Simulation summary

Within r2SCAN+SOC, HfW (Fd-3m) is found to have a density of states within about 0.2 eV of the Fermi level of 1.004 states/eV per atom and a mean Fermi velocity of 5.458 10⁵ m/s. Within rVV10, Zr3SnSe8 (R-3m) is found to have a density of states within about 0.4 eV of the Fermi level of 0.282 states/eV per atom, a shear modulus (Hill average) of 11.84 GPa, a Young's modulus (Hill average) of 31.75 GPa, an elastic constant C11 of 83.01 GPa, an elastic constant C12 of 26.45 GPa and an elastic constant C13 of 17.33 GPa.